Calculated properties

With r²SCAN, we obtain for the (103) surface of BaMg2Si2 (space group I4/mmm) a surface energy σ of 0.67 J m⁻².